Simulation summary

compound	case	functional	remark	result
the reaction SiI2CH2CHCH2* → CH2CHCH2* + SiI2* on Si-terminated CoSi2(111)	-	harmonic transition-state theory on rev-vdW-DF2	this method missed its lab check on barriers	log10 kf(200 °C) in s⁻¹ 7.0; log10 kf(300 °C) in s⁻¹ 8.2; log10 kf(400 °C) in s⁻¹ 9.1; log₁₀(k_−1/s⁻¹), reverse step, per site with θ = 1 for each reacting adsorbate, T = 300 °C 9.3
reaction Cu(hfac)2* → Cu(CF3C(O)CC(CF3)O)(hfac)* + H* on Al-terminated θ-CuAl2(001)	hfac: hexafluoroacetylacetonate	harmonic transition-state theory on RPBE//rev-vdW-DF2	the surface itself rearranges; it probably has a faster way to split	log10 kf(200 °C) in s⁻¹ -9.8; log10 kf(300 °C) in s⁻¹ -5.7; log10 kf(400 °C) in s⁻¹ -2.9; log₁₀(k_−1/s⁻¹), reverse step, per site with θ = 1 for each reacting adsorbate, T = 300 °C 1.0; log₁₀ of the surface reaction probability per collision from the gas phase at 300 °C 0.0
the reaction CH2NH* → CH2* + NH* on Si-terminated TaSi2(10-12)	-	harmonic transition-state theory on rev-vdW-DF2	this method missed its lab check on barriers; the surface itself rearranges	log10 kf(200 °C) in s⁻¹ 3.8; log10 kf(300 °C) in s⁻¹ 5.5; log10 kf(400 °C) in s⁻¹ 6.7; log₁₀(k_−1/s⁻¹), reverse step, per site with θ = 1 for each reacting adsorbate, T = 300 °C -4.0; log₁₀ of the surface reaction probability per collision from the gas phase at 300 °C 0.0
bond-breaking step that turns adsorbed TiH(NH2)F into adsorbed Ti(NH2)F plus hydrogen adatom on N/Ti-terminated TiN(100)	-	harmonic transition-state theory on optB88-vdW//rev-vdW-DF2	the same calculation in rev-vdW-DF2 missed its lab check on barriers	log10 kf(200 °C) in s⁻¹ 1.4; log10 kf(300 °C) in s⁻¹ 3.5; log10 kf(400 °C) in s⁻¹ 4.9; log₁₀(k_−1/s⁻¹), reverse step, per site with θ = 1 for each reacting adsorbate, T = 300 °C 9.8